DFT results

At the LAK + Landauer transport level, the hcp Ru(0001) / 2.4 O atoms per nm² / CsCl-type NiAl(110) junction (listed from the bottom up, matched at 13:7 surface cells, strained by up to 1.1%, close-packed rows parallel) (remark: the same calculation in r2SCAN missed its lab check on sharp joins of pure metals; an idealized interface; a lower structure may exist) shows an AR of 1.36 fΩ m², a ⟨R⟩ for electrons impinging from the bottom Ru lead of 72.5 %, a mean electron reflection probability for incidence from the upper NiAl of 54.4 % and a Landauer conductance per unit cross-sectional area of 0.4667 ×10¹⁵ S/m². According to B3LYP-D4/C-PCM with no outer waters, aqueous [RuF3(OH)2(H2O)]⁻ (octahedral, triplet) has an O–H distance for the bond involving the most positive hydrogen atom of 0.973 Å, a ZPE correction of 152.9 kJ/mol and a coordination number of ruthenium of 6.